With r2SCAN, we obtain for Zr3P2 [Pnma, orthorhombic] a real part of the dielectric function at 633 nm of 1.2 and a dielectric loss factor ε″ at 633 nm wavelength of 19. Calculations on YPd2Pt3 [P6/mmm, hexagonal] with r2SCAN yield a real part of the dielectric function at 633 nm of -9.9 and a dielectric loss factor ε″ at 633 nm wavelength of 21. Calculations on HfAu2 [I4/mmm, tetragonal] with r2SCAN yield a real part of the dielectric function at 633 nm of 9.9 and a dielectric loss factor ε″ at 633 nm wavelength of 14. Calculations on Y3Pd7Ge2 [I4/mmm, tetragonal] with r2SCAN yield a real part of the dielectric function at 633 nm of 3.7 and a dielectric loss factor ε″ at 633 nm wavelength of 22. Calculations on CuGa3 [Immm] with r2SCAN yield a real part of the dielectric function at 633 nm of -19 and a dielectric loss factor ε″ at 633 nm wavelength of 38. With r2SCAN, we obtain for Ba2Pd4In3Ga [P-4m2, tetragonal] a real part of the dielectric function at 633 nm of -12 and a dielectric loss factor ε″ at 633 nm wavelength of 13. With r2SCAN, we obtain for Ni2AuIn [P4/mmm] a real part of the dielectric function at 633 nm of -4.0 and a dielectric loss factor ε″ at 633 nm wavelength of 16. With r2SCAN, we obtain for MgAgGa2 [I4/mmm] a real part of the dielectric function at 633 nm of -34 and a dielectric loss factor ε″ at 633 nm wavelength of 24. Calculations on BaRh4Sn6 [I-42m] with r2SCAN yield a real part of the dielectric function at 633 nm of 14 and a dielectric loss factor ε″ at 633 nm wavelength of 24. With r2SCAN, we obtain for MgIn8Sn2 [P4/mmm, tetragonal] a real part of the dielectric function at 633 nm of -39 and a dielectric loss factor ε″ at 633 nm wavelength of 22. With r2SCAN, we obtain for BaMg5Si3 [Cmcm] a real part of the dielectric function at 633 nm of 23 and a dielectric loss factor ε″ at 633 nm wavelength of 21. With r2SCAN, we obtain for BaPd4Al8 [I4/mmm, tetragonal] a real part of the dielectric function at 633 nm of -0.90 and a dielectric loss factor ε″ at 633 nm wavelength of 19.